Computed values

| Formula | Theory | Result |
|---|---|---|
| C in Al44Ga4N48 | VASP (PBEsol, Makov-Payne) | depth of the (+/−) level 0.753 eV; U (correlation energy) -0.315 eV |
| AlN: AlN with 2 C and 1 H added, structure e828e7 | r2SCAN | energy relative to the starting structure -4.99 eV |